| crystal | method | W_sep [J/m²] | smallest cross-interface atomic separation [Å] | Φ(CaAg) − Φ(MnIr) [eV] |
|---|---|---|---|---|
| orthorhombic CaAg (010)/tetragonal MnIr (110) | r2SCAN+rVV10 | 2.46 | 2.69 | -2.03 |